DFT results

ordered AlAs0.5P0.5 (No. 156), (11-20) surface plane, 5.9 Å slab by PBE => ionization potential 5.56 eV